Ga2MnReSi2 (No. 74) | PET-OMat-S (machine-learned potential) | bulk modulus: 168 GPa
Al2BiCuSe2 (No. 119) | GGA-PBEsol | bulk modulus: 60 GPa
PtB (platinum monoboride) (No. 164) | r2SCAN meta-GGA | bulk modulus: 212 GPa
GaLuNY2 (No. 123) | GGA-PBEsol | bulk modulus: 100 GPa
CrCu8 (I4/mmm) | GGA-PBEsol | bulk modulus: 159 GPa
AlGaNP (No. 160) | GGA-PBEsol | bulk modulus: 109 GPa
AgS2Sc (No. 113) | GGA-PBEsol | bulk modulus: 80 GPa
SSc2Se2 (No. 71) | GGA-PBEsol | bulk modulus: 54 GPa
BaCl4Pb (No. 123) | DFT-LDA | bulk modulus: 44 GPa
InPt2Y (No. 225) | GGA-PBEsol | bulk modulus: 140 GPa
Ga5HfY2 (No. 107) | PET-OMat-S (machine-learned potential) | bulk modulus: 77 GPa
CsZnSb (P-6m2) | PET-OMat-S+D3(BJ) (machine-learned potential) | bulk modulus: 25 GPa
GaNi2Sc3 (No. 123) | GGA-PBEsol | bulk modulus: 106 GPa
BiCa2NaO (No. 123) | SOGGA | bulk modulus: 54 GPa
Mg2CdZn2Se5 (I-4m2) | GGA-PBEsol | bulk modulus: 55 GPa
Rb4KAgTe2H2 (I4/mmm) | BLYP | bulk modulus: 13 GPa
Rb3K2AgO2Te (P-4m2) | GGA-PBEsol | bulk modulus: 23 GPa
ordered SnPbS0.5Se1.5 (No. 160) | MACE-MPA-0 (machine-learned potential) | bulk modulus: 45 GPa
FeCu2Ga4 (I4/mmm) | GGA-PBEsol | bulk modulus: 128 GPa
ClCsKO2 (No. 8) | SevenNet-0 (machine-learned potential) | bulk modulus: 13 GPa
BaCuSn (No. 194) | r2SCAN meta-GGA | bulk modulus: 44 GPa
Ag2AlBaMg (No. 119) | GGA-PBEsol | bulk modulus: 49 GPa
Ni8Ru (No. 139) | GGA-PBEsol | bulk modulus: 236 GPa
Cu3V (No. 225) | GGA-PBEsol | bulk modulus: 183 GPa
Ga6MgTi (No. 123) | GGA-PBEsol | bulk modulus: 80 GPa
SSe7WZr3 (No. 6) | GFN1-xTB (tight binding) (remark: doubtful: it relaxed to a cell whose proportions differ from the given one's by over 8%) | bulk modulus: 48 GPa
As6Cd2Ge3Mg (No. 5) | GGA-PBEsol | bulk modulus: 58 GPa
BaO (baria) (No. 194), starting prototype: wurtzite | PET-OMAD-S (machine-learned potential) | bulk modulus: 59 GPa [experiment: BaO (Fm-3m): bulk modulus = 74.06 GPa (298 K, isothermal)]
InPd3 (No. 221) | r2SCAN meta-GGA | bulk modulus: 162 GPa
Al2Ga2N3P (No. 35) | PET-MAD-S 1.6 (machine-learned potential) | bulk modulus: 160 GPa
AuInSn (No. 186) | PET-OMAD-S (machine-learned potential) | bulk modulus: 64 GPa
Y3Ir2CuAl3 (P-62m) | GGA-PBEsol | bulk modulus: 116 GPa